Simulation summary

pre-perovskite PbTiO<sub>3</sub> (under uniaxial strain of +2% in the [110] direction) was studied in PBE0, where its theoretical smallest direct gap equals 4.416 eV.
As measured, ZnS (P63mc) has a band gap of 3.83 eV (8H). Within LDA, 8H-ZnS (space group P6<sub>3</sub>mc) is found to have a theoretical smallest direct gap of 1.916 eV.